[HSE06] Mg2SiO4 (Cmc21), Pd substituting for Mg (4-fold site), 1 in 12: energy of substitution = 5.59 eV
[PET-OMat-S (machine-learned potential)] KLi2Sb (Pmmn), (100) surface, 14.2 Å film: E_surf = 0.45 J m⁻²